Computed values

## (1 1 0)-oriented Au5 Ca4 In1 surface (space group P4/mmm), d_slab = 10.1 Å
DFT-r2SCAN results
surface energy: 0.64 J/m2

## (0 0 1)-oriented CaC2-type YC₂ surface, d_slab = 15.4 Å
MS0 results
remark: doubtful: it includes the strain energy of another functional's geometry
surface energy: 1.09 J/m2